Simulation summary

Compound	Symmetry	System	Method	Volume [Å³ per atom]
orthorhombic ordered In0.4Al0.6P0.2As0.8	Imm2	(001)-plane biaxial strain: +1%	MACE-MPA-0+D3(BJ) (machine-learned potential)	24